Computed values

hybrid DFT (HSE06) predicts that a F–H defect pair (F$_{O}$–H$_{i}$) in monoclinic HfO$_2$ in P2$_1$/c, monoclinic (in its lowest form at each charge) (remark: the pair may not be bound; not checked against measurements) has a transition level above valence band (+2/0) of 3.77 eV, a pressure coefficient of the transition level's height above the valence band (+2/0) of 0 meV/GPa and a pressure coefficient of the transition level's depth below the conduction band (+2/0) of 1 meV/GPa. DD-RSH-CAM gives Ta in an interstitial position in A-type La$_2$O$_3$ (remark: a lower state may be missing; spin-orbit coupling matters here, and is left out; less sure for a partly filled d or f shell; r2SCAN misplaces the host's 4f levels; the host's gap may be too wide; this method missed its lab check) a transition level above valence band (+3/+2) of 4.41 eV, a transition level below conduction band (+3/+2) of 1.88 eV, a transition level above valence band (+2/+1) of 4.74 eV and a transition level below conduction band (+2/+1) of 1.54 eV. DFT (r2SCAN) predicts that Si-site Nb in alpha-quartz SiO$_2$ in P3$_2$21, trigonal (net spin 0 μB at charge +1 and 1 μB at charge 0) (remark: this method missed its lab check) has a transition level above valence band (+1/0) of 3.95 eV and a transition level below conduction band (+1/0) of 2.66 eV. r2SCAN with HSE06 band edges gives C on O's site in monoclinic ZrO2 in P21/c (on the 4e site with 3 Zr + 1 O neighbours at a mean 2.21 Å) (remark: the host's gap may be too narrow) a transition level above valence band (-1/-2) of 3.34 eV and a transition level below conduction band (-1/-2) of 1.86 eV. PBEsol on r2SCAN geometries predicts that Sc_i in amorphous Al$_2$O$_3$ (mean over cells' lowest sites) (remark: not checked against measurements; a learned potential made the glass; charge or spin leaves the guest in some cells; this method may prefer other sites; inside a band) has a transition level above valence band (+1/0) of 3.89 eV. DD-r2SCAN gives Mo in an interstitial position in α-Al$_2$O$_3$ (in its lowest form at each charge) (remark: not checked against measurements) a transition level above valence band (+1/0) of 7.26 eV, a pressure coefficient of the transition level's height above the valence band (+1/0) of -1 meV/GPa and a pressure coefficient of the transition level's depth below the conduction band (+1/0) of 51 meV/GPa. DD-RSH-CAM gives Mo in an interstitial position in zincblende AlSb (remark: a lower state may be missing; spin-orbit coupling matters here, and is left out; less sure for a partly filled d or f shell; a charge may not be stable; this method missed its lab check) a transition level above valence band (+2/+1) of 0.15 eV and a transition level below conduction band (+2/+1) of 1.65 eV. dielectric-dependent range-separated hybrid r2SCAN gives Zn substitutional at the Sn site of freestanding single-layer 1T-SnSe$_2$ (remark: a shallow level, mostly set by the cell's size; depends on the cell's size; the same atoms are lower as another defect; a charge is only barely stable; such values missed their lab check) a transition level above valence band (+2/+1) of 1.03 eV, a transition level below conduction band (+2/+1) of 1.33 eV and a transition level relative to the vacuum level (+2/+1) of -6.01 eV. DD-r2SCAN gives a S–Cl defect pair (S$_{Si}$–Cl$_{i}$) in diamond cubic Si in Fd$\bar{3}$m, cubic (net spin 0 μB at charge +1 and 1 μB at charge 0) (remark: it has rearranged away from the named sites) a transition level above valence band (+1/0) of 0.87 eV and a transition level below conduction band (+1/0) of 0.28 eV. hybrid DFT (HSE06) predicts that Cr in an interstitial position in 3C-GaP (remark: a lower state may be missing; less sure for a partly filled d or f shell; this method missed its lab check) has a transition level above valence band (+1/0) of 2.20 eV and a transition level below conduction band (+1/0) of 0.06 eV. hybrid DFT (HSE06) predicts that N_O in amorphous In-Ga-Zn-O (In:Ga:Zn = 1:1:4) (at an O site originally bonded to Zn at 1.91 Å, Zn at 1.95 Å, Zn at 1.96 Å, In at 2.18 Å) (remark: a learned potential made the glass; not checked against measurements, and a related check on crystals missed; one site in one model) has a transition level above valence band (+1/-1) of 1.56 eV. DFT (r2SCAN) predicts that Cu_i in amorphous Al$_2$SiO$_5$ (mean over cells' lowest sites) (remark: not checked against measurements; a learned potential made the glass) has a transition level above valence band (+2/+1) of 0.66 eV and a transition level above valence band (+1/-1) of 3.37 eV. r2SCAN with HSE06 band edges + a hydrogenic model with r2SCAN's band mass gives H in an interstitial position in bixbyite In$_2$O$_3$ (remark: a lower state may be missing; the host's gap may be too narrow) a transition level above valence band (+1/0) of 2.58 eV and a transition level below conduction band (+1/0) of 0.03 eV. DD-RSH-CAM predicts that Mo-site Si in 3R-MoS$_2$ has a transition level above valence band (0/-1) of 0.24 eV, a transition level below conduction band (0/-1) of 1.15 eV, a transition level above valence band (-1/-2) of 0.63 eV and a transition level below conduction band (-1/-2) of 0.75 eV. G0W0 from r2SCAN + r2SCAN relaxation energies gives C-site Ge in 3C-SiC in F$\bar{4}$3m, cubic (remark: not converged with the cell's size; not checked against measurements) a transition level above valence band (+1/0) of 0.49 eV. G0W0 from r2SCAN + r2SCAN+rVV10 relaxation energies gives Ge on S's site in wurtzite CdS in P63mc (remark: an unsure finite-size correction; not converged with the cell's size; not checked against measurements) a transition level above valence band (+4/+2) of 0.74 eV. DD-RSH-CAM gives Si-site Ir in beta-Si$_3$N$_4$ (remark: spin-orbit coupling matters here, and is left out; less sure for a partly filled d or f shell) a transition level above valence band (+1/0) of 2.13 eV, a transition level below conduction band (+1/0) of 4.75 eV, a transition level above valence band (0/-1) of 3.22 eV, a transition level below conduction band (0/-1) of 3.66 eV, a transition level above valence band (-1/-2) of 4.41 eV and a transition level below conduction band (-1/-2) of 2.47 eV. r2SCAN+rVV10+SOC gives interstitial Co inside the layer in free-standing monolayer 1T-SnS2 (remark: the same atoms are lower as another defect; such values missed their lab check) a transition level above valence band (0/-1) of 2.12 eV, a transition level below conduction band (0/-1) of -0.16 eV and a transition level relative to the vacuum level (0/-1) of -4.99 eV. dielectric-dependent range-separated hybrid r2SCAN gives Ge substituting for Sn in free-standing monolayer SnO (remark: one charge is never the lowest in HSE06 (negative U); an unsure charge correction; such values missed their lab check) a transition level above valence band (+2/+1) of 1.49 eV, a transition level below conduction band (+2/+1) of 4.13 eV and a transition level relative to the vacuum level (+2/+1) of -5.57 eV. PBEsol on r2SCAN geometries gives an extra Al atom in amorphous SiO2 of low density (mean over cells' lowest sites) (remark: not checked against measurements; the glass is a bond-switching model) a transition level above valence band (+1/0) of 3.92 eV. hybrid DFT (HSE06) gives Ge-site In in cristobalite-like GeSe$_2$ in I$\bar{4}$2d, tetragonal (remark: a lower state may be missing; a charge may not be stable; the host's gap may be too narrow; not checked against measurements) a transition level above valence band (+1/0) of 0.23 eV, a transition level below conduction band (+1/0) of 2.25 eV, a transition level above valence band (0/-1) of 0.31 eV and a transition level below conduction band (0/-1) of 2.17 eV. hybrid DFT (HSE06) gives Te-substitutional O in freestanding ML 2H-MoTe$_2$ (remark: the defect holds the carrier little better than the perfect sheet does; such values missed their lab check) a transition level above valence band (0/-1) of 1.44 eV, a transition level below conduction band (0/-1) of 0.12 eV and a transition level relative to the vacuum level (0/-1) of -3.77 eV. G0W0 from r2SCAN + r2SCAN relaxation energies gives Al-site Ti in GaAl$_7$N$_8$ in Cm, monoclinic (an ordered alloy, on the 4b site with 4 N neighbours at a mean 1.89 Å) (remark: less sure for a partly filled d or f shell; the host's gap may be too narrow; not converged with the cell's size; not checked against measurements) a transition level above valence band (+1/0) of 4.00 eV. r2SCAN+rVV10+SOC gives Hf on W's site in free-standing monolayer 2H-WS2 (remark: depends on the cell's size; such values missed their lab check) a transition level above valence band (+1/0) of -0.26 eV, a transition level below conduction band (+1/0) of 1.98 eV and a transition level relative to the vacuum level (+1/0) of -5.99 eV.